{"formula": "Mo atom inserted into amorphous Ta36Si14N50", "case": "largest-void insertion with ionic relaxation, mean of the per-site values", "xc": "DFT (r2SCAN)", "remark": "a learned potential made the glass", "Bader charge of Mo at the saddle point of the lowest-barrier hop [e]": 0.90, "V_Bader(Mo) at the lowest-barrier saddle point [Å³]": 15.3, "local magnetic moment of Mo at the transition state of the lowest-barrier jump [μ_B]": 0.5, "closest-atom distance from Mo at the transition state of the lowest-barrier diffusion hop [angstrom]": 1.99}
{"formula": "Mo(110) (clean surface)", "case": "surface Mo atom (bonded to 10 Mo, and to Ti of the adsorbate; level with the adsorbate-free surface's top heavy atom; one of 2 alike) beside the adsorbed product of the step Ti(NMe2)4 → Ti(NMe2)3* + NMe2*, surface coverage 0.89 nm⁻²", "xc": "r²SCAN on r²SCAN+rVV10 geometries", "remark": "the product may have lower forms", "ground-state partial charge on Mo from Bader analysis [e]": -0.23, "final-state Bader charge of Mo, including the core-hole charge [e]": -0.68, "range (max − min) of Mo 3d5/2 shifts over like atoms in the initial-state approximation [eV]": 0.18}
{"formula": "hydroxylated monoclinic HfO2(-111) surface (2.3 terminal OH/nm², 2.3 bridging OH/nm²)", "case": "Mo atom (in C5MoO5; bonded to 5 C, and to O of the surface) of the adsorbed product of the step Mo(CO)6 → Mo(CO)5* + CO, surface coverage 0.76 nm⁻²", "xc": "r²SCAN on r²SCAN+rVV10 geometries", "remark": "the product may have lower forms", "ground-state partial charge on Mo from Bader analysis [e]": 1.45, "final-state Bader charge of Mo, including the core-hole charge [e]": 1.18, "Bader electrons gained by the adsorbate upon core-hole creation (overestimates the charge transfer)": 0.17}
{"formula": "Ta2N (ditantalum nitride)", "sg": "P-31m, trigonal", "case": "molybdenum diffusing interstitially", "xc": "DFT (r2SCAN)", "Bader atomic charge of molybdenum in the transition-state configuration [e]": -0.41, "m_Mo at the TS [μ_B]": 0.0, "transition-state relaxation volume [Å³]": 20.9, "d_min(Mo-N) at the TS [angstrom]": 2.09, "d_min(Mo-Ta) at the TS [angstrom]": 2.21}
{"formula": "Mo(110)/a-Al2O3/Mo(110)", "case": "Mo atom (bonded to 1 O at 2.41 Å and 10 Mo at 2.60 to 3.25 Å; in the electrode's outer plane) in a stack", "xc": "DFT (r2SCAN)", "remark": "one small model of the interface; the stack has a lower, rebuilt form", "Bader partial charge q of molybdenum (ground state) [e]": 0.20}
{"formula": "lone Mo atom on a free-standing graphene membrane with a divacancy, 4 of its perimeter carbon atoms being replaced by O", "case": "in its adsorbed configuration", "xc": "r²SCAN+rVV10", "net Bader charge of Mo [e]": 1.35, "Hirshfeld-partitioned spin magnetization on Mo [μ_B]": 2.60, "net magnetic moment (spin) [μ_B]": 4, "minimum Mo–O separation [angstrom]": 1.95, "minimum Mo–C separation [angstrom]": 2.01}
{"formula": "Mo atom inserted into amorphous AlN", "case": "charge state +1, averaged over the lowest-energy site in each cell", "xc": "DFT (r2SCAN)", "remark": "a learned potential made the glass", "net Bader charge of Mo [e]": 0.85, "net magnetic moment (spin) [μ_B]": 2.3}
{"formula": "Ru (ruthenium)", "sg": "P63/mmc, hexagonal", "case": "Mo substituting for Ru at the (10-12) coherent twin boundary", "xc": "DFT (r2SCAN)", "Bader charge of Mo on the tighter site in the fault plane [e]": 0.83, "shortest Mo–neighbor bond length on the tighter site in the fault plane [angstrom]": 2.526, "net atomic charge of Mo from Bader analysis, far from the fault [e]": 0.85, "Mo nearest-neighbour distance far from the fault plane [angstrom]": 2.644, "defect relaxation volume away from the fault, in the bulk-like region [Å³]": 1.9}